DFT results

MACE-MPA-0 (machine-learned potential) run on NaYBi (space group I4/mmm, no. 139), (001) biaxial strain, ε = -3% finished: average volume per atom = 27 A^3/atom
GGA-PBEsol run on rock-salt MgSe, (111) biaxial strain, ε∥ = +2.4%, ε⊥ = 0 (remark: without LO-TO splitting) finished: highest-frequency Γ mode without LO–TO splitting = 163 cm⁻¹
GGA-PBEsol run on K2CoSe2 (space group Ibam), spins alternating (001) planes finished: calculated bandgap = 0.4 eV
GGA-PBE run on HfGeSiO6 (space group P2, no. 3) finished: average volume per atom = 18 A^3/atom
GGA-PBEsol run on Hf2N2S (space group P-3m1) finished: incompressibility = 181 GPa
GGA-PBEsol run on chalcopyrite ZnSiP2 (space group I-42d), on the lattice of ZnGeP2 finished: total (electronic + ionic) dielectric constant = 13 [experiment: unstrained ZnSiP2 (I-42d): static permittivity 11.2]
GGA-PBE run on Ba2Au3Sb3O8 (space group R32, no. 155), pressurized to 7.5 GPa finished: density of states within about 0.4 eV of the Fermi energy = 0.354 states/eV per atom
PBE+U run on Cs3MnF6 (space group P-1) finished: net spin moment = 0.4 μ_B/atom